DFT results

Compound  Case  Method  Remark  300 °C reverse rate constant per site at unit coverages, log10(k/s⁻¹)
the reaction MoO2I2* + Al* → MoO2I* + AlI* on Mo(110)  -  harmonic transition-state theory on r²SCAN+rVV10//rev-vdW-DF2  the same calculation in rev-vdW-DF2 missed its lab check on barriers; a bond is so stretched that an adsorbate may be little more than its pieces  7.1
conversion of one adsorbed N₂H₄ to 2 adsorbed NH₂ species on the ruthenium (0001) surface precovered by NH at an areal density of 9.8 per nm²  1.02 nm² cell  harmonic transition-state theory on RPBE//rev-vdW-DF2  the layer rearranges into a higher form than its reference, and a lower one may exist; the barrier may be too high, as the path starts above the reactants' lowest state  0.4
N₂H₄* + O* → NH₂NH* + OH* on the Mo/N-terminated β-Mo₂N(001) surface  -  harmonic transition-state theory on optB88-vdW//rev-vdW-DF2  the same calculation in rev-vdW-DF2 missed its lab check on barriers  10.4
dissociation of adsorbed SiHOCH(CH₃)₂ into adsorbed SiOCH(CH₃)₂ and adsorbed H on the Si-terminated (021) surface of C49-TiSi₂ (indexed with a < c < b)  -  harmonic transition-state theory on optB88-vdW//rev-vdW-DF2  the same calculation in rev-vdW-DF2 missed its lab check on barriers  6.5
the reaction SiFI3* → SiFI2* + I* on Si-terminated hexagonal MoSi2(10-11)  -  harmonic transition-state theory on r²SCAN+rVV10//rev-vdW-DF2  the same calculation in rev-vdW-DF2 missed its lab check on barriers; an adsorbate has partly split; the surface itself rearranges  -6.9
surface reaction of acac ligands with adsorbed NH₃ to adsorbed Hacac and NH₂ on Rh(211)  Hacac: acetylacetone (enol), acac: acetylacetonate  harmonic transition-state theory on rev-vdW-DF2  this method missed its lab check on barriers  4.7
the reaction cyclo[CCHCHCHCH]* → cyclo[CCCHCHCH]* + H* on Si-terminated TaSi2(10-12)  -  harmonic transition-state theory on RPBE//rev-vdW-DF2  the surface itself rearranges  5.1